Calculated properties

Compound & Case & Functional & Remark & Reactive chemisorption energy, gas-phase reference (negative = exothermic) [eV] \\
\hline
O3/GaAs(110)-(OH,H) with one OH on every top Ga and one H on every top As & coverage 0.74 per nm², reacted: O3H (with H from the surface, on As) & RPBE-D3//r2SCAN+rVV10 & not checked against measurements; the surface is metastable, as it has a lower form; other products may be lower & -1.90 \\